Simulation summary

Within r2SCAN meta-GGA, Si3F10 (space group P1, No. 1) is found to have a computed Kane energy E_P of the lowest direct interband transition of 3.08 eV. Within r2SCAN+rVV10, gamma-InSe (space group R3m) is found to have a computed Kane energy E_P of the lowest direct interband transition of 3.09 eV. Within r2SCAN+U, FeNdBa2O6 (space group Fm-3m, No. 225) (remark: 4f levels left out) is found to have a computed Kane energy E_P of the lowest direct interband transition of 0.00 eV, a computed blueshift of the optical absorption onset from the electronic band gap of 0.34 eV, a birefringence at 589 nm of 0.024 and a refractive index at 589 nm of 2.44. Mg12Ca7Li2P12S2 (space group P3m1, No. 156) (gap: G0W0, wavelength: 589, thickness: 500) was studied in r2SCAN meta-GGA, where its computed Kane energy E_P of the lowest direct interband transition equals 0.00 eV. Ag3PTe4 (space group Pmn2_1, No. 31) was studied in r2SCAN+rVV10, where its computed Kane energy E_P of the lowest direct interband transition equals 1.46 eV. Within r2SCAN meta-GGA, Cu2SnSiS4 (space group P3121) (gap: HSE06, wavelength: 589, thickness: 500) is found to have a computed Kane energy E_P of the lowest direct interband transition of 0.03 eV. Within r2SCAN+rVV10, ordered NaCuSe0.5S0.5 (space group P-6m2, No. 187) is found to have a computed Kane energy E_P of the lowest direct interband transition of 1.95 eV. Within r2SCAN meta-GGA, SiP4SeCl2 (space group P2_1/c, No. 14) is found to have a computed Kane energy E_P of the lowest direct interband transition of 2.23 eV. Within r2SCAN+rVV10, Sn3Ga8Te17 (space group P4, No. 75) is found to have a computed Kane energy E_P of the lowest direct interband transition of 0.97 eV. Within r2SCAN+U, FeCuLu2O6 (space group P2_1/c, No. 14) is found to have a computed Kane energy E_P of the lowest direct interband transition of 0.31 eV, a computed blueshift of the optical absorption onset from the electronic band gap of 0.00 eV, a birefringence at 589 nm of 0.300 and a refractive index at 589 nm of 2.80. Within r2SCAN meta-GGA, Nb3TiLaPb3O14 (space group P1, No. 1) is found to have a computed Kane energy E_P of the lowest direct interband transition of 0.01 eV. Within r2SCAN+U, CuO (space group I41/acd) is found to have a computed Kane energy E_P of the lowest direct interband transition of 0.00 eV, a computed blueshift of the optical absorption onset from the electronic band gap of 0.20 eV, a birefringence at 589 nm of 1.648 and a refractive index at 589 nm of 4.35. In experiments on CuO (tenorite, C2/c), the size of the birefringence is 0.54 (single crystal) and the refractive index is 2.63 (at 589 nm, single value given for biaxial crystal). GeS (space group Cmcm, No. 63) (gap: HSE06, wavelength: 589, thickness: 500) was studied in r2SCAN+D4, where its computed Kane energy E_P of the lowest direct interband transition equals 1.96 eV. Within r2SCAN meta-GGA, Zn3Ge2Te5 (space group R3m) is found to have a computed Kane energy E_P of the lowest direct interband transition of 3.67 eV. Within r2SCAN meta-GGA, delafossite ScAgO2 (gap: G0W0, wavelength: 193, thickness: 500) is found to have a computed Kane energy E_P of the lowest direct interband transition of 3.60 eV. CdTiO3 (space group Pnma) (gap: HSE06, wavelength: 589, thickness: 500) was studied in r2SCAN meta-GGA, where its computed Kane energy E_P of the lowest direct interband transition equals 0.00 eV.